Computed values

Formula  Functional  Result
isolated Si center in Y2O3:Si for Δμ(O) = −3 eV  VASP (PBEsol, Makov-Payne)  relaxation energy (1st e⁻) 0.585 eV; photoionization energy of the first trapped electron 0.975 eV; binding energy 0.000 eV
monovacancy in HfO2 (CN = 4 site, Δμ(O) = −1 eV)  VASP (PBEsol, Makov-Payne)  relaxation energy (1st e⁻) 1.11 eV; defect correlation energy U 0.350 eV; binding energy 0.000 eV